First-principles data

* bare hexagonal La2O3(0001), reaction Hf(NMe2)4 → Hf(NMe2)3* + NMe2* (dissociative adsorption), 1.20 nm² cell: HSE06-D3(BJ)//r2SCAN+rVV10 (remark: not checked against measurements) adsorption energy prior to reaction, negative for binding -3.09 eV, product energy referenced to the separated reactants -2.13 eV, energy of reaction from isolated reactants to product, at the best site identified -2.39 eV
* otherwise H-covered Si(001)-(2×1) with SB steps (nonrebonded), reaction SiH3CH3(g) → SiH2CH3* + H* (dissociative adsorption) at two neighbouring atoms of a step's edge (bare Si and bare Si), 4.73 nm² cell: HSE06-D3(BJ)//r2SCAN+rVV10 (remark: not checked against measurements) adsorption energy prior to reaction, negative for binding -0.45 eV, product energy referenced to the separated reactants -2.56 eV
* α-phase Al2O3(0001) surface after hydroxylation, with an areal density of bridging OH of 15.3 nm⁻², reaction O-H* + SiMe3(OEt) → O-SiMe3* + EtOH (first ligand exchange), 1.37 nm² cell: HSE06-D3(BJ)//r2SCAN+rVV10 (remark: not checked against measurements) adsorption energy prior to reaction, negative for binding -0.91 eV, E(separated products) − E(separated reactants) 1.46 eV, energy of reaction from isolated reactants to isolated products, at the best site identified -0.18 eV, E(adsorbed products) − E(separated reactants), before desorption 0.70 eV, product desorption energy 0.75 eV
* fluorinated monoclinic ZrO2(-111), with 18.0 F per nm², etch step HBr(g) → Br (on 1 Zr) + H (on 1 O) (HBr splitting its H-Br bond, starting over Zr and O), 1.33 nm² cell: rev-vdW-DF2//r2SCAN+rVV10 (remark: not checked against measurements; the surface is metastable, as it has a lower form) pre-reaction adsorption energy (negative = favorable) -0.29 eV
* hydroxylated monoclinic HfO2(001), with 7.6 bridging OH per nm², reaction O-Hf(C5H5)(NMe2)2* + H2O → O-Hf(C5H5)(NMe2)(OH)* + HNMe2 (co-reactant's ligand exchange; following O-H* + HfCp(NMe2)3 → O-Hf(C5H5)(NMe2)2* + HNMe2; the grafted Hf is bonded to two O and one OH of the surface), 1.06 nm² cell: rev-vdW-DF2//r2SCAN+rVV10 (remark: not checked against measurements) adsorption energy prior to reaction, negative for binding -0.82 eV, E(separated products) − E(separated reactants) -0.52 eV, energy of reaction from isolated reactants to isolated products, at the best site identified -1.30 eV, E(adsorbed products) − E(separated reactants), before desorption -1.14 eV, product desorption energy 0.62 eV
* α-cristobalite SiO2(101) with 4.9 single silanols per nm², reaction O-Hf(NEtMe)3* + NH3 → O-Hf(NH2)(NEtMe)2* + HNEtMe (co-reactant's ligand exchange; following O-H* + Hf(NEtMe)4 → O-Hf(NEtMe)3* + HNEtMe; the grafted Hf is bonded to one O and one OH of the surface), 1.63 nm² cell: HSE06-D3(BJ)//r2SCAN+rVV10 (remark: not checked against measurements) adsorption energy prior to reaction, negative for binding -0.76 eV, energy of reaction from isolated reactants to isolated products, at the best site identified -0.09 eV
* clean Si(001)-(2×1) surface with a nearby As atom in the nearest equivalent top site without a bond to the reaction site, reaction GeH4(g) → GeH3* + H* (dissociative adsorption) at the two atoms of one dimer (bare Si and bare Si), 2.36 nm² cell: RPBE//r2SCAN+rVV10 (remark: not checked against measurements) adsorption energy prior to reaction, negative for binding -0.01 eV, product energy referenced to the separated reactants -1.85 eV
* (0001)-oriented β-Si3N4 covered by NH2 and NH species at respective areal densities of 6.0 and 6.0 per nm², etch step (*N)2TiF2 + HF(g) → (*N)TiF3 + *NH (HF breaking the Ti-N back bond; once the site has reacted with 1 HF; Ti in place of the reacting Si atom; the site also has a dative bond to *NH2), 1.50 nm² cell: rev-vdW-DF2//r2SCAN+rVV10 (remark: not checked against measurements; a lower adsorbed state, with the proton already passed, may exist) pre-reaction adsorption energy (negative = favorable) -0.66 eV